Calculated properties

MgPd2In2 (P-3m1); r2SCAN+rVV10; ρ_calc: 8.13 g/cm^3; energy above the convex hull of competing phases: -15 meV per atom; cohesive energy of the solid: 3.81 eV per atom; density of states at the Fermi energy: 0.32 per eV per atom
cubic cesium niobium nitride (CsNbN₂) (Fd3̄m), temperature: 600, bands: hse06, doping: 21; Boltzmann transport with scattering in proportion to the density of states (r2SCAN's bands fitted to HSE06's, with spin-orbit coupling); thermoelectric power for 10²¹ electrons/cm³ at 600 K assuming a relaxation time inversely proportional to the density of states: 2 μV K⁻¹; S (p-type, 10²¹ cm⁻³, 600 K, 1/τ ∝ DOS): 92 μV K⁻¹
tetragonal molybdenum palladium copper hydride (MoPd₃Cu₂H) (P4/mmm); DFT-r2SCAN; ΔEf: -0.1 eV per atom
rhombohedral hafnium hydride (Hf₅H₃) (R3̄m); DFT-PBEsol; ΔEf: -0.3 eV per atom
ThNi3Zn2 (P6/mmm); DFT-r2SCAN; ΔEf: -0.3 eV per atom
trigonal intermetallic Pd₃CuAl₆ (P3̄m1); DFT-r2SCAN; α_sol (flat surface): 25 %; plasmonic quality factor −ε1/ε2 at 633 nm: 3.49; reflectance at 633 nm: 86 %; T_vis (daylight, 10 nm thick film): 63 %
trigonal molybdenum(IV) selenide (P31m); r2SCAN+rVV10; ρ_calc: 6.64 g/cm^3; energy above the convex hull of competing phases: 173 meV per atom; cohesive energy of the solid: 4.38 eV per atom [expt.: MoSe2 (2H, P63/mmc): density = 6.98 g/cm³; MoSe2 (P63/mmc): cohesive energy = 4.55 eV per atom (heats of formation)]
rhombohedral Ba₃GeN₃H (R3m); DFT-HSE06; net magnetization: 0.0 μ_B/atom
trigonal barium protactinium nickel phosphide (BaPaNi₂P₂) (P3̄m1); r2SCAN, from the Fermi surface; average unscreened plasma frequency: 1.88 eV
rhombohedral As₂Te₂S (R3̄m), temperature: 600, doping: 20; DFT-r2SCAN; complexity factor (n-type, 10²⁰ carriers/cm³, 600 K): 3.5; ratio of the maximum n-type power factor along the best axis to the worst-axis power factor at the same carrier concentration and 600 K: 1.1; p-type Nv*K* at 600 K and a carrier density of 10²⁰ cm⁻³: 8.5; p-type PF_best/PF_worst at 600 K and the optimal doping for the best axis: 2.2; two-signed S(600 K): 0 μV K⁻¹
K3Lu(PO4)2 (P-3m1); HSE06, on the structure from r2SCAN, of the electrons alone, at long wavelengths; HSE06 refractive index: 1.597; birefringence at the HSE06 level: 0.019
cubic yttrium platinum antimonide (F4̄3m), temperature: 300; DFT-r2SCAN; maximum directional lattice thermal conductivity at room temperature from the Boltzmann transport equation with r2SCAN: 4.18 W/(m K); mean κ_lat at room temperature with no phonon–isotope scattering (r2SCAN phonon BTE): 4.19 W/(m K); r2SCAN BTE 4ph share of heat-carrying phonon scattering at room temperature: 7 %; r2SCAN BTE mean free path Λ50 at 50% thermal conductivity accumulation at room temperature: 32.6 nm
tetragonal intermetallic BaTl₂Ga₂ (I4/mmm); linear response in PBEsol; electron-phonon coupling constant λ: 0.41
Ba2TiSi2O8 (P4bm); DD-r2SCANH with spin-orbit coupling; difference between the lowest direct and fundamental band gaps (E_dir − Eg) in DD-r2SCANH: 0.08 eV
K2TlSb (Fm-3m); DFT-HSE06; ΔEf: -0.3 eV per atom
cubic actinium boride (AcB₆) (Pm3̄m); DFT-r2SCAN; width of the transparency window above the lowest plasmon: 0.29 eV; width of the energy window where the principal components of Re ε differ in sign: 0.00 eV; chroma C*: 22; L*: 42; CIE a*: 15; yellowness (b*): -16